{"compound": "ZnInGaO4", "space_group": "R3m", "system": "Mn on In's site, ordered model, charge +1, 3 unpaired electrons, no free-carrier scattering, 1e20 defects/cm³", "method": "r²SCAN + T-matrix and Boltzmann transport", "remark": "this method missed its lab check on dopants that give free carriers; the defect's scattering is probably a little low; leaves out scattering by the defect's spin or reorientation; the change in the bonds probably reaches beyond the atoms calculated; the real, disordered material conducts heat much less well", "mean phonon relaxation rate due to defect scattering at 0.5 THz [ns⁻¹]": 0.012, "mean phonon relaxation rate due to defect scattering at 1 THz [ns⁻¹]": 0.19, "mean phonon relaxation rate due to defect scattering at 1.5 THz [ns⁻¹]": 1.0, "mean phonon relaxation rate due to defect scattering at 2 THz [ns⁻¹]": 3.0, "mean phonon relaxation rate due to defect scattering at 3 THz [ns⁻¹]": 40, "mean phonon relaxation rate due to defect scattering at 4 THz [ns⁻¹]": 52}